First-principles data

dissociation of gaseous PH(CF3) into PH and CF3 by ωB97M-V//ωB97X-D3(BJ) (remark: not checked against measurements) -> bond dissociation energy (BDE) at 0 K 2.94 eV
dissociation of AsOBr3 into AsBr3 and O in the gas phase by PBE0-D3(BJ)//ωB97X-D3(BJ) (remark: not checked against measurements) -> bond dissociation energy (BDE) at 0 K 2.92 eV
gas-phase dissociation TeMe(CF3) → Te(CF3) + CH3 by CCSD(T)//ωB97X-D3(BJ) (remark: not checked against measurements) -> bond dissociation energy (BDE) at 0 K 2.32 eV
symmetric cleavage of gas-phase H2S2 to give SH + SH, parent molecule: disulfane by CCSD(T)//ωB97X-D3(BJ) (remark: not checked against measurements) -> bond dissociation energy (BDE) at 0 K 2.62 eV